First-principles data

NiCoBa2Te4 (space group No. 99) was studied in PBEsol, where its E_f equals -0.88 eV/atom.
Within PET-MAD-S 1.6 (machine-learned potential), AlGa2InSb4 (space group No. 8) is found to have an E_f of -0.22 eV/atom.
Ge3Sn (space group No. 115) was studied in vdW-DF, where its E_f equals 0.03 eV/atom.
CoCdTe2 (space group No. 160) was studied in r²SCAN (remark: not the ground state; doubtful: it includes the strain energy of another functional's geometry), where its E_f equals -0.14 eV/atom.
Within PBEsol, In4SeS3 (space group No. 6) is found to have an E_f of -0.51 eV/atom.
Ir6TaScB (space group No. 216) was studied in MACE-MPA-0 (machine-learned potential), where its E_f equals -0.71 eV/atom.
Al3N2P (space group No. 156) was studied in PBE (remark: doubtful: it includes the strain energy of another functional's geometry), where its E_f equals -0.82 eV/atom.
Within SevenNet-l3i5 (machine-learned potential), Ga4PAs3 (space group Cm) is found to have an E_f of -0.35 eV/atom.
Within PBE, AlGaNAs (space group No. 156) is found to have an E_f of -0.23 eV/atom.
Within PBE, Ba2ZrTiO6 (space group Fm-3m) (remark: doubtful: it includes the strain energy of another functional's geometry) is found to have an E_f of -3.28 eV/atom.
BaSrHf2O6 (space group Fm-3m) was studied in TPSS (remark: doubtful: it includes the strain energy of another functional's geometry), where its E_f equals -3.41 eV/atom.
Within PBE, LuYLa2O6 (space group No. 6) is found to have an E_f of -3.46 eV/atom.